Computed values

Within DFT (r2SCAN), vacancy-mediated migration of K in cubic Ta [Im-3m, cubic] (on Ta's site, paired with a vacancy of Ta) is found to have a Bader atomic charge of potassium in the transition-state configuration of 0.45 e, a transition-state potassium magnetic moment of 0 μ_B, a relaxation volume at the saddle point of 2.1 Å3 and a minimum K-Ta distance at the transition state of 2.90 Å.